DFT results

With PBEsol on HSE06 geometries, we obtain for the Sn–N complex (Sn_Hf–N_i) in m-HfO2 (q = 0, S = 1/2, approximately C1 symmetry) a spin population summed over all Hf atoms of 0.04 electrons, a spin population summed over all N atoms of 0.49 electrons, a spin population summed over all O atoms of 0.47 electrons and a spin population summed over all Sn atoms of 0.00 electrons.